Simulation summary

clean, distorted cubic TaN(100) surface, surface Ta atom (bonded to 5 N, and to As of the adsorbate; 0.6 Å below the adsorbate-free surface's top heavy atom; one of 2 alike) beside reacted AsH3 (split into AsH2 (on Ta) and H (on Ta)), 0.65 nm⁻² coverage / RPBE ΔSCF on r2SCAN+rVV10 geometries (remark: its lab check passed, but had no case like this; the thin slab distorts; the surface is metastable, as it has a lower form; the slab is probably too thin, so it may be 0.4 eV off; other products may be lower) / Ta 4f7/2 binding energy shift relative to the substrate peak: -0.33 eV